{"compound": "Ba₆Y₂W₃O₁₈", "space_group": "R-3m", "method": "r²SCAN", "me* [m_e]": 1.80}
{"compound": "YScSe₃", "space_group": "Pnma", "method": "r²SCAN", "me* [m_e]": 1.30}
{"compound": "C9H14N2O2S", "space_group": "P-1", "method": "r²SCAN+rVV10", "me* [m_e]": 3.80}
{"compound": "C₇H₆N₄S₃", "space_group": "P2₁", "method": "r²SCAN+rVV10", "me* [m_e]": 3.70}
{"compound": "NaAgSn₂Br₆", "space_group": "R3", "method": "r²SCAN+rVV10", "me* [m_e]": 0.92}
{"compound": "CaCeY₂N₄", "space_group": "P2/m", "method": "r²SCAN", "me* [m_e]": 0.53}
{"compound": "C₈H₇BrO₂", "space_group": "P2₁", "method": "r²SCAN+rVV10", "me* [m_e]": 3.50}
{"compound": "Cs₈HBr₄Cl₃", "space_group": "R-3m", "method": "r²SCAN+rVV10", "me* [m_e]": 0.58}
{"compound": "HoSeF", "space_group": "Pnma", "method": "r²SCAN", "me* [m_e]": 0.73}
{"compound": "C₁₆H₁₈RuS₂", "space_group": "P-1", "method": "r²SCAN+rVV10", "me* [m_e]": 3.50}
{"compound": "Li₃Tm₃ZrS₈", "space_group": "R-3m", "method": "r²SCAN", "me* [m_e]": 0.71}
{"compound": "Cd2AsCl", "space_group": "Pmma", "method": "r²SCAN+rVV10", "me* [m_e]": 0.17}